First-principles data

AgCdC₁₂ [P6/mmm, hexagonal] by DFT (PBE) => formation energy 0.22 eV/atom
MoWTe4 [P-6m2] by rev-vdW-DF2 => formation energy -0.12 eV/atom